Simulation summary

YIrB₄ in I4/mmm, no. 139 by DFT-r2SCAN → Vzz at the Ir nucleus 14.2 ×10²¹ V/m², Ir quadrupolar asymmetry parameter ηQ 0.11, magnitude of the Ir quadrupole coupling constant 280 MHz, highest nuclear quadrupole resonance frequency of iridium 140 MHz
VRh deposited on Si (111) by DFT-r2SCAN → interfacial energy per unit area (γ_int) -0.51 J m⁻²
In₀.₃₁₂₅Al₀.₆₈₇₅N/Al₀.₅Ga₀.₅N interface, strained to GaN (0001) by HSE06 + SOC (remark: this method failed a lab check: barrier for holes) → Ev(In₀.₃₁₂₅Al₀.₆₈₇₅N) - Ev(Al₀.₅Ga₀.₅N) 0.125 eV
HgCd₅O₆ in C2/m, no. 12 by DFT-r2SCAN → Vzz at the Hg nucleus 4.02 ×10²¹ V/m², Hg quadrupolar asymmetry parameter ηQ 0.31, magnitude of the Hg quadrupole coupling constant 37.6 MHz, highest nuclear quadrupole resonance frequency of mercury 19.1 MHz
CaMnTeO₆ in P312, no. 149 by r²SCAN+U → square root of the per-axis mean-square displacement (MSD) of Ca at 0 K 0.048 Å, square root of the per-axis mean-square displacement (MSD) of Mn at 0 K 0.035 Å, square root of the per-axis mean-square displacement (MSD) of Te at 0 K 0.029 Å, square root of the per-axis mean-square displacement (MSD) of O at 0 K 0.054 Å
LaAgTiO4 in P4/nmm by r²SCAN + SOC → conductivity-to-relaxation-time ratio (undoped, a direction, 900 K) 0.00011 ×10¹⁸ per Ω m s, undoped electrical conductivity over relaxation time along the c axis at 900 K 1.2e-05 ×10¹⁸ per Ω m s
Ti₆Ru₅Ir in Immm, no. 71, 193Ir Mössbauer spectrum by DFT-r2SCAN → QS(Ir) 0.60 mm/s, Vzz at the Ir nucleus 3.85 ×10²¹ V/m², Ir quadrupolar asymmetry parameter ηQ 0.14
melt-quenched amorphous Al₅₀N₅₀, point defect Se_Al, ⟨…⟩ over sites by DFT-HSE06 (remark: this method missed its lab check in oxides; a learned potential made the glass; often inside a band) → vertical (Franck–Condon) 0 → +1 transition level above the VBM -0.02 eV, E_CBM − ε_vert(0→+1) 3.54 eV